First-principles data

DFT (r2SCAN) predicts that BaSr2MgSi2O8 (P-3m1) (at 600 K) has a cubic anharmonic force as a percentage of the harmonic force at classical thermal displacements of 20, a four-phonon scattering as a percentage of all scattering of heat-carrying phonons of 34 and a coherence contribution to lattice thermal conductivity in percent of 38. r2SCAN+U predicts that monoclinic MgNiSi₂O₆ (C2/c) has a nearest-neighbour Si–O distance of 1.59 Å, a nearest-neighbour Mg–O distance of 2.00 Å and a nearest-neighbour Ni–O distance of 2.04 Å. DFT (r2SCAN) gives RhHg2 (P4/mmm) (remark: without LO-TO splitting) a highest phonon wavenumber at q = 0 (without LO–TO splitting) of 198 cm-1. r2SCAN+U gives rhombohedral Mg₂FeNbO₆ (R3) (at a temperature of 600 K) a 50% thermal conductivity accumulation frequency of 82 cm-1 and a 90% thermal conductivity accumulation frequency of 195 cm-1. r2SCAN and r2SCAN+rVV10 predicts that VO(PO4) (C2/m) has a maximum polar-mode LO frequency ωLO of 1191 cm-1. r2SCAN+SOC gives holes in trigonal InGeSe₃ (P3̄1m) (remark: The undoped crystal's own electrons and holes change the coefficient by 10 μV/K or more up to 10¹⁸ per cm³ at 900 K, and the second set's often at heavier doping and lower temperature too. Those values hang on the gap, and on giving electrons and holes the same relaxation time. r2SCAN usually makes a gap too narrow. HSE06 gives these bands a gap of 1.38 eV) a maximum power factor per unit relaxation time (PF/τ) at room temperature of 16 ×10¹⁰ W/(m K² s), a maximum power factor per unit relaxation time (PF/τ) at 600 K of 33 ×10¹⁰ W/(m K² s) and a maximum power factor per unit relaxation time (PF/τ) at 900 K of 47 ×10¹⁰ W/(m K² s). r2SCAN+SOC predicts that SrAs3 (C2/m) (remark: The undoped crystal's own electrons and holes change the coefficient by 10 μV/K or more up to 10²⁰ per cm³ at 300 K, up to 10²⁰ at 600 K and up to 10²⁰ at 900 K, and the second set's often at heavier doping and lower temperature too. Those values, of which some even have their sign reversed, hang on the overlap, and on giving electrons and holes the same relaxation time. r2SCAN can close a real gap) has an intrinsic conductivity normalised by the relaxation time τ at room temperature of 18 ×10¹⁸ per Ω m s, an intrinsic conductivity normalised by the relaxation time τ at 600 K of 21 ×10¹⁸ per Ω m s and an intrinsic conductivity normalised by the relaxation time τ at 900 K of 26 ×10¹⁸ per Ω m s. DFT (r2SCAN) predicts that aluminate sodalite Sr₄Al₆O₁₂Se has an electronic dielectric constant of 2.76, a lattice contribution to the static dielectric constant of 6.31, a RI of 1.66, a birefringence δ of 0.000, a R (below Eg) of 0.062 and an electronic polarizability of 35.7 Å³ per formula unit.